When an unsupported (100) nanosheet comprising 6 cationic layers of orthorhombic Pca21-Hf0.5Zr0.5O2 (polar axis: c, ordering: alternate Hf and Zr planes, adsorbate loading per face: 2 H2O per 26 Å²) is calculated with LDA on r2SCAN+rVV10 geometries (remark: not checked against measurements), the energy with respect to the bulk monoclinic (P21/c) phase and isolated H2O at 0 K is -73.3 meV per cation and the parent bulk phase energy with the monoclinic (P21/c) bulk set to zero is 43.3 meV per cation. We ran r2SCAN on r2SCAN+rVV10 geometries on a slab model of the tetragonal HfO2 (101) surface (P42/nmc, free-standing, 2 cation layers) (Miller indices referred to a 3.6 × 3.6 × 5.2 Å cell, 4 H2O adsorbed per 45 Å² surface cell on each side) (remark: not checked against measurements; it may have no barrier to the lower form; only metastable) and found that its energy with respect to the bulk monoclinic (P21/c) phase and isolated H2O at 0 K is -97.7 meV per cation. We ran r2SCAN on r2SCAN+rVV10 geometries on a freestanding (111)-oriented nonpolar Pbcn ZrO2 thin film with a thickness of 5 cation layers (Miller indices referred to a 5.0 × 5.6 × 5.2 Å cell, 2 H2O adsorbed per 48 Å² surface cell on each side) (remark: not checked against measurements; the Pbcn crystal isn't quite a minimum; it may have no barrier to the lower form; only metastable) and found that its energy with respect to the bulk monoclinic (P21/c) phase and isolated H2O at 0 K is 194.9 meV per cation.